Computed values

cubic LaH₃ by GW (G0W0 from HSE06) → computed direct band gap 1.01 eV, quasiparticle renormalization factor Z at the VBM 0.78, Z(CBM) 0.80, computed electronic band gap Eg with SOC included 0.76 eV, computed lowest direct bandgap including spin-orbit interaction 0.97 eV; vs observed: optical gap 1.87 eV
MnGaAlSe4 (space group I-4) by HSE → computed direct band gap 3.14 eV
W₃Se₂S₄ (space group P-6m2, hexagonal) by HSE → computed direct band gap 1.39 eV, computed electronic band gap Eg with SOC included 1.09 eV, computed lowest direct bandgap including spin-orbit interaction 1.09 eV
CuK₃F₇ (space group P4/mbm, tetragonal) by HSE → computed direct band gap 0.65 eV
AlLuO₃ perovskite by GW (G0W0 from r2SCAN) → computed direct band gap 8.75 eV, quasiparticle renormalization factor Z at the VBM 0.80, Z(CBM) 0.85, computed electronic band gap Eg with SOC included 8.70 eV, computed lowest direct bandgap including spin-orbit interaction 8.70 eV
CH₆BeBr₃P (space group Pc, monoclinic) by HSE → computed direct band gap 5.91 eV, computed electronic band gap Eg with SOC included 5.82 eV
LiC₃O₃N₃H₃Cl (space group R3m, rhombohedral) by HSE → computed direct band gap 6.43 eV, computed electronic band gap Eg with SOC included 6.43 eV
Pu₂LiCs₃S₆ (space group C2/m, monoclinic) by HSE → computed direct band gap 1.83 eV